Simulation summary

Crystal; Symmetry; Case; Functional; Distance from the Ca atom to its nearest neighbour, N (charge 0) [Å]; Displacement of the Ca atom from the lattice site (charge 0) [Å]; Distance from the Ca atom to its nearest neighbour, N (charge -1) [Å]; Displacement of the Ca atom from the lattice site (charge -1) [Å]
Al₇GaN₈; No. 8; substitutional Ca impurity at the Al site, ordered compound, not a random alloy, Wyckoff site 2a, 4 × N at d_avg = 1.90 Å; r2SCAN meta-GGA; 2.19; 0.14; 2.21; 0.04